Computed values

Ir$_2$Rh (Immm) | r²SCAN | net magnetic moment μ: 0.0 μ_B/atom
Ti4Bi3O2 (P4/mmm), no spin | r²SCAN | density ρ: 7.26 g/cm3 | cohesive energy per atom: 4.73 eV atom⁻¹ | Fermi-level density of states: 0.827 per eV per atom
Mg5Nb4O15 (P1) | r²SCAN | bulk modulus B: 165 GPa
IrRhRuMgGeSi (Pnma) | r²SCAN | shear modulus G: 53 GPa | E: 140 GPa
SbAsSeS2 (P21/c), scheme: MBD-FI, parts: layers | HSE06 without dispersion (on r2SCAN+D4's structures) | exfoliation energy E$_{exf}$ at the HSE06 level with no vdW term: 0.9 meV/Å^2
RbBa3Hf3O8F3 (P4/nmm) | r2SCAN+rVV10 | ΔE$_f$: -3.7 eV atom⁻¹
CsSrSb (P4/nmm) | r2SCAN+rVV10 | density ρ: 4.02 g/cm3 | energy relative to the most stable decomposition products: -48 meV per atom | cohesive energy per atom: 2.84 eV atom⁻¹
Ca$_{15}$ScBO$_{48}$Se$_{15}$ (P1) | r2SCANh | cell volume per atom: 14 Å³/atom
Zr36Cd18N19 (Amm2) | r²SCAN | bulk modulus B: 134 GPa
LiNi5Sn3 (P6322), (10-11) surface | r²SCAN | E$_{surf}$: 1.3 J/m2
InGa4Sb5 (Cmc21) | HSE06 | calculated energy gap: 0.6 eV
ZnSnS2 (Pnma) | HSE06+D3 | calculated energy gap: 2.1 eV
Mg$_3$As$_2$ (C2/m) | r2SCAN+rVV10 | net magnetic moment μ: 0.0 μ_B/atom
IrNi$_2$ (Cmcm) | r²SCAN | bulk modulus B: 253 GPa
NbCsTe$_3$ (P6$_3$/mmc) | r2SCAN+rVV10 | net magnetic moment μ: 0.0 μ_B/atom
Cs2GeCl4 (C2/m) | derived from HSE06, and from the study of self-trapping (r2SCAN+rVV10, with the carrier's self-interaction removed) | calculated energy gap minus the level depth of the self-trapped hole polaron: 2.00 eV
Ga$_2$Cu$_2$Pt$_3$ (Ibam) | r²SCAN | ΔE$_f$: -0.4 eV atom⁻¹
monoclinic Ga$_2$CaO$_4$ | r²SCAN | position of the hole polaron level relative to the valence band edge: 2.87 eV | E$_{ST}$(h⁺): 1.22 eV
DyTlSe$_2$ (R$\bar{3}$m) | r2SCAN+rVV10 | shear modulus G: 27 GPa | E: 69 GPa
Nb$_{42}$Hf$_7$Ge$_{23}$ (Pm) | r²SCAN | cell volume per atom: 17 Å³/atom
HfInCuS$_4$ (P4$_1$22) | r2SCAN+rVV10 | net magnetic moment μ: 0.0 μ_B/atom
KB$_5$C (P4/nmm) | G0W0@r2SCAN | calculated E$_g$^dir (G0W0+SOC): 2.16 eV | calculated offset of the smallest direct gap above the band gap in G0W0 with SOC: 0.04 eV
Nb$_3$BiNa$_{12}$O$_{16}$ (R3m) | r²SCAN | net magnetic moment μ: 0.0 μ_B/atom
YInS2 (R-3m) | HSE06 with spin-orbit coupling where it matters, at 300 K | hole density-of-states effective mass (HSE06): 0.35 m_0